Sn2GeSi4C3 (space group Cm); hybrid DFT (HSE06) (remark: doubtful: it includes the strain energy of another functional's geometry); excess enthalpy over a mechanical mixture of Cm Sn3Si4C3 and Cm Ge3Si4C3 -4.091 meV/atom